DFT results

At the PBE+U level, Mn₄CrSbO₈ in C2, no. 5 shows a largest local magnetic moment (spin contribution) of 4.590 μ_B.
At the GGA-PBEsol level, IrMnCoSi in F-43m, no. 216 shows a bulk modulus of 254 GPa.
According to HSE06@PBE, CaAl2HfO6 in P4/mmm (at 6 GPa) has a calculated band gap Eg of 4.0 eV.
At the HSE06@PBE level, CdZn₂O₃ in Cm, no. 8 shows a calculated minimum direct band gap of 1.689 eV.